First-principles data

[DFT (PBEsol)] Rb4AuBr3 [Cmmm, orthorhombic]: elastic Debye temperature = 122.8 K, hole mass (harmonic mean over directions) = 3.682 m_e
[MACE-MPA-0 (machine-learned potential)] TiAuAl [Immm, orthorhombic]: elastic Debye temperature = 298.9 K